otherwise clean Si0.5Ge0.5(001)-2×1, strained to the lattice of Si (−2.0%), reaction BH2* → BH* + H* (decomposition of an adsorbed fragment; the group's H moves to a surface Si atom that is three or more bonds from its site, and its B atom bonds to a surface Si atom that is two bonds from its site) at the two atoms of one dimer (Si-BH2 and Si-H), 2.36 nm² cell by r2SCAN+rVV10 (remark: one random arrangement of the alloy; the surface rearranged as it relaxed) → H-Si distance at the transition state (a bond that the reaction forms) 1.70 Å, B-Si distance at the transition state (a bond that the reaction forms) 3.60 Å, B-H distance at the transition state (a bond that the reaction breaks) 1.93 Å, lower bound on the transition state's imaginary frequency 831 cm-1
Cl-covered Si(001)-2×1, strained by −1.5% in its plane, reaction SiH4(g) + Cl* → H* + SiH3Cl(g) (exchange with a surface group; the two bonds swap partners) at a surface Si atom, 2.29 nm² cell by r2SCAN+rVV10 → H-Si distance at the transition state (a bond that the reaction forms) 1.62 Å, Si-Cl distance at the transition state (a bond that the reaction forms) 2.42 Å, H-Si distance at the transition state (a bond that the reaction breaks) 1.72 Å, Si-Cl distance at the transition state (a bond that the reaction breaks) 2.40 Å, lower bound on the transition state's imaginary frequency 320 cm-1
a-Al2O3 (7.2 OH/nm²), reaction O-H* + Si2H6 → O-SiH3* + SiH4, supercell area of 1.11 nm² by r2SCAN+rVV10 (remark: one patch of a glass that a learned potential made; other bonds change too; the slab has a lower form) → H-Si distance at the transition state (a bond that the reaction forms) 2.23 Å, Si-O distance at the transition state (a bond that the reaction forms) 1.75 Å, O-H distance at the transition state (a bond that the reaction breaks) 1.02 Å, Si-Si distance at the transition state (a bond that the reaction breaks) 2.87 Å, lower bound on the transition state's imaginary frequency 206 cm-1, zero-point correction to the transition-state energy (relative to the separated reactants) 0.02 eV